Calculated properties

Ni3V2 [I4/mmm] by MS0 -> average DOS within approximately ±0.2 eV of the Fermi level 0.934 states/eV per atom
CuCaOTe [P4/nmm] by PBEsol+D3(BJ) (remark: doubtful) -> average DOS within approximately ±0.2 eV of the Fermi level 0.711 states/eV per atom
PdHfP [P-62m] by TM -> average DOS within approximately ±0.2 eV of the Fermi level 0.587 states/eV per atom
W4CuAgGa2 [Pm], +1.5% biaxial strain in the (001) plane by r²SCAN+SOC -> average DOS within approximately ±0.2 eV of the Fermi level 0.421 states/eV per atom
AlZn2Au4 [I4/mmm], (001) plane strained biaxially by +0.8% by r²SCAN -> average DOS within approximately ±0.2 eV of the Fermi level 0.277 states/eV per atom, ⟨σ∥⟩ (tension positive) 0.493 GPa
ZrSnSe2Te2 [P-3m1], +3% biaxial strain in the (0001) plane by r²SCAN+rVV10 -> average DOS within approximately ±0.2 eV of the Fermi level 0.191 states/eV per atom
MnFe5Co2 [I4/mmm] by optPBE-vdW -> average DOS within approximately ±0.2 eV of the Fermi level 0.912 states/eV per atom, spin polarization near the Fermi level 29.28 %, maximum local spin moment 2.352 μ_B
Cu2Ge [P4/nmm] by r²SCAN -> average DOS within approximately ±0.2 eV of the Fermi level 0.330 states/eV per atom, total energy with respect to the Fm-3m structure -72.10 meV atom⁻¹
GaFeU [P-62m] by r²SCAN (remark: doubtful) -> average DOS within approximately ±0.2 eV of the Fermi level 1.281 states/eV per atom, spin polarization near the Fermi level 48.81 %, maximum local spin moment 2.024 μ_B
monoclinic Pt3Si, (100) plane strained biaxially by -3% by r²SCAN+D3(BJ)-ATM -> average DOS within approximately ±0.2 eV of the Fermi level 0.273 states/eV per atom, strain energy Es 25.69 meV atom⁻¹, ⟨σ∥⟩ (tension positive) -8.238 GPa
Sr2ZrAu3Sb4 [P-4m2] by optPBE-vdW -> average DOS within approximately ±0.2 eV of the Fermi level 0.459 states/eV per atom
Sn3Ni3Cu [Cm], keeping the AuNi3Sn3 lattice by HISS -> average DOS within approximately ±0.2 eV of the Fermi level 0.323 states/eV per atom
ZnPtY2 [P4/mmm] by r²SCAN-L -> average DOS within approximately ±0.2 eV of the Fermi level 0.583 states/eV per atom, mean carrier speed at the Fermi energy 4.755 10⁵ m/s
Ni2Pd2CoFe5 [P4/mmm], (001) plane strained biaxially by +2% by r²SCAN -> average DOS within approximately ±0.2 eV of the Fermi level 0.704 states/eV per atom, spin polarization near the Fermi level -63.77 %, maximum local spin moment 3.304 μ_B, strain energy Es 4.197 meV atom⁻¹, ⟨σ∥⟩ (tension positive) 2.942 GPa
Pb2Y [I41/amd] by GGA-PBEsol -> average DOS within approximately ±0.2 eV of the Fermi level 0.714 states/eV per atom
Ga6PtCa [P4/mmm], (001) plane strained biaxially by -1% by OFR2 -> average DOS within approximately ±0.2 eV of the Fermi level 0.295 states/eV per atom
TiSc4Se3 [Cmmm] by r²SCAN (remark: not the ground state) -> average DOS within approximately ±0.2 eV of the Fermi level 0.601 states/eV per atom, spin polarization near the Fermi level 6.36 %, maximum local spin moment 1.793 μ_B
AlPdMg2 [P4/mmm], under uniaxial strain of -1.2% in the [100] direction by r²SCAN -> average DOS within approximately ±0.2 eV of the Fermi level 0.323 states/eV per atom, mean carrier speed at the Fermi energy 9.486 10⁵ m/s, strain energy Es 0.392 meV atom⁻¹, longitudinal stress in uniaxial tension (+) or compression (−) -0.395 GPa
Pt2SeS [P4/mmm] by LDA -> average DOS within approximately ±0.2 eV of the Fermi level 0.508 states/eV per atom, mean carrier speed at the Fermi energy 10.56 10⁵ m/s
IrZr2 [I4/mcm] by r²SCAN+rVV10 -> average DOS within approximately ±0.2 eV of the Fermi level 0.976 states/eV per atom
Ag3RhSr4 [R-3m] by optB86b-vdW -> average DOS within approximately ±0.2 eV of the Fermi level 0.540 states/eV per atom
MgHg2S3 [P-3m1], on the lattice of MgHg2Se3 by PBEsol+D3(BJ) (remark: doubtful: the average over energy may be far from the value at the Fermi level itself, and can even change the other way) -> average DOS within approximately ±0.2 eV of the Fermi level 0.409 states/eV per atom
WTaSi2C4 [P3m1] by GGA-PBEsol -> average DOS within approximately ±0.2 eV of the Fermi level 0.306 states/eV per atom
SnMgB4 [P6/mmm] by r²SCAN -> average DOS within approximately ±0.2 eV of the Fermi level 0.275 states/eV per atom